Calculations on a freestanding sheet of Y4ClF3 with GGA-PBE (remark: doubtful: the cell and its end members may not have kept one structure) yield an energy of mixing from YCl and YF as such sheets of -32.04 meV/atom.
With SevenNet-0 (machine-learned potential), we obtain for a freestanding sheet of Y8Cl7F (remark: doubtful: the cell and its end members may not have kept one structure) an energy of mixing from YCl and YF as such sheets of -0.664 meV/atom.